DFT results

We ran r²SCAN+rVV10 with HSE06 band edges on the P4_2/mnm MgF2(100)/Pnma GaO2H(100) heterojunction and found that its Ev(MgF2) - Ev(GaO2H) is -2.48 eV and its Ec(MgF2) - Ec(GaO2H) is 1.63 eV. When the Fm-3m LiI(100)/Fm-3m CsF(100) heterojunction, coincidence cell 2 is calculated with r²SCAN+rVV10 with HSE06 band edges, the Ev(LiI) - Ev(CsF) is 1.76 eV and the Ec(LiI) - Ec(CsF) is -0.618 eV. We ran r²SCAN+rVV10 on P2/c ZnWO4(010) on P2/c ScNbO4(010) and found that its work of separation is 1.79 J/m², its minimum interfacial distance is 2.11 angstrom and its interface dipole barrier is 0.157 eV. We ran r²SCAN+rVV10 with HSE06 band edges on a Cmce Ga(111)/F-43m BeSe(110) Schottky contact (remark: this method failed a lab check: a barrier's change between two metals on one substrate) and found that its electron barrier height is 1.41 eV and its hole barrier height is 1.92 eV. We ran r²SCAN+rVV10 with HSE06 band edges on the I-42m Cu2HgSiTe4(110)/P6_3/mmc MoSe2(0001) heterojunction and found that its Ev(Cu2HgSiTe4) - Ev(MoSe2) is 0.611 eV and its Ec(Cu2HgSiTe4) - Ec(MoSe2) is -0.0965 eV. We ran r²SCAN+rVV10 with HSE06 band edges on the Pm-3m LaAlO3(110)/F-43m CdTe(110) heterojunction and found that its Ev(LaAlO3) - Ev(CdTe) is -2.69 eV and its Ec(LaAlO3) - Ec(CdTe) is 0.890 eV. When Cmcm YGe(001) on Pmc21 AlGaN2(010) [wurtzite (10-10)] is calculated with r²SCAN+rVV10 (remark: this method failed a lab check: work of separation), the work of separation is 2.47 J/m². When hexagonal NaCuS [#194] is calculated with r2SCAN, the theoretical density is 3.72 g cm⁻³, the decomposition energy (negative if stable) is 11 meV atom⁻¹ and the cohesive energy (E_coh) is 3.44 eV atom⁻¹. We ran r2SCAN on a film of Ba3Be on HfO2 (remark: a learned potential made the glass) and found that its vacuum work function of the separated metal slab is 2.33 eV. When Sc in contact with ZnS(110) is calculated with r2SCAN, the interfacial energy is -2.88 J/m². We ran r²SCAN+rVV10 on Pnma NaMgF3(001) on R3c BiFeO3(11-20) and found that its work of separation is 1.73 J/m², its minimum interfacial distance is 1.99 angstrom and its interface dipole barrier is -0.835 eV. When monoclinic Lu2HfTi3Ga3N3 [#8] is calculated with r2SCAN, the net magnetic moment μ is 0.0 μB per atom. When P21/c TaON(111) on P21/c ZrO2(111), fit 2 is calculated with r²SCAN+rVV10, the work of separation is 3.44 J/m², the minimum interfacial distance is 2.03 angstrom and the interface dipole barrier is 0.413 eV. When Pmmn Ag3Sn(100) on R-3c InF3(01-12) is calculated with r²SCAN+rVV10, the minimum interfacial distance is 2.39 angstrom and the interface dipole barrier is -2.53 eV. When Cmcm ZrSi2(010) on Fm-3m LiBr(100) is calculated with r²SCAN+rVV10 with HSE06 band edges (remark: this method failed a lab check: a barrier's change between two metals on one substrate), the electron barrier height is 2.02 eV and the hole barrier height is 4.11 eV. We ran r2SCAN on the Y0.6Ge0.4O1.7/4H-SiC heterojunction (remark: a learned potential made the glass) and found that its gate insulator density ρ_ins is 4.71 g cm⁻³ and its optical permittivity of the dielectric is 3.37. When Pm-3m LuPd(110) deposited on P6_3mc AlN(10-10) is calculated with r²SCAN+rVV10, the minimum interfacial distance is 2.23 angstrom and the interface dipole barrier is -0.253 eV. When the Fm-3m SrF2(111)/P4/nmm LaOBr(001) heterojunction is calculated with r²SCAN+rVV10 with HSE06 band edges, the Ev(SrF2) - Ev(LaOBr) is -1.82 eV and the Ec(SrF2) - Ec(LaOBr) is 2.23 eV. When P6/mmm VB2(10-11) deposited on Cmc2_1 Bi2GeO5(110) is calculated with r²SCAN+rVV10, the minimum interfacial distance is 1.41 angstrom and the interface dipole barrier is 1.09 eV. When the Ima2 Ba2In2O5(100)/I4/mmm Ba2SnO4(001) heterojunction is calculated with r²SCAN+rVV10 with HSE06 band edges, the Ev(Ba2In2O5) - Ev(Ba2SnO4) is 2.26 eV and the Ec(Ba2In2O5) - Ec(Ba2SnO4) is 0.0164 eV. We ran r2SCAN on ZnSi on amorphous Al2O3 (remark: a learned potential made the glass; this method failed a lab check: effective work function on HfO₂) and found that its effective metal work function is 4.03 eV. We ran r²SCAN+rVV10 on P63mc ZnO(11-20) on Pna21 CdP2(100) and found that its work of separation is 0.892 J/m², its minimum interfacial distance is 2.33 angstrom and its interface dipole barrier is 0.324 eV. When the Fm-3m MgO(100)/R-3m KErS2(10-14) heterojunction is calculated with r²SCAN+rVV10 with HSE06 band edges (remark: 4f levels left out), the Ev(MgO) - Ev(KErS2) is -0.560 eV and the Ec(MgO) - Ec(KErS2) is 2.93 eV. When Fm-3m Ca(100) deposited on Fd-3m HfMo2(111), coincidence cell 4 is calculated with r²SCAN+rVV10, the work of separation is 2.27 J/m², the minimum interfacial distance is 2.91 angstrom and the contact potential difference V_CPD is -1.95 eV.